Simulation summary

DFT (PBEsol) gives TiWRuCu (P4mm) (on the lattice of TiWAgCu) an electronic DOS in a window of about ±0.2 eV centered on the Fermi energy of 0.712 states/eV per atom and an average band velocity magnitude at E<sub>F</sub> of 3.201 10⁵ m/s.